DFT results

Formula	Space group	System	Functional	Average volume per atom [Å³ per atom]
tetragonal ordered Sn0.25Si0.75	P-4m2	-	LDA	22.7
tetragonal Sr2TiSnO6	P4mm	+1.5% equibiaxial strain in (001)	MACE-MPA-0 (machine-learned potential)	13.4